ordered Ge0.25Si0.75 (space group P3m1), biaxially strained by +3% in the (0001) plane by HSE06@PBE => calculated band gap 0.6 eV
platinum palladium silicide (PtPdSi2) (space group Pmc21), biaxially strained by +3% in the (001) plane by PBEsol (remark: doubtful) => energy relative to the unstrained cell 23.25 meV/atom